Calculated properties

We ran PBE+D3(BJ) on an As-on-Se substitution (As<sub>Se</sub>) in Ga<sub>2</sub>TeSe (space group P-6m2) (x_As = 25%) and found that its unit-cell edge length a is 3.949 angstrom, its unit-cell parameter c is 15.89 angstrom, its average distance from the dopant site to its 3 nearest neighbors is 2.469 angstrom and its change in average atomic volume is -1.444 %.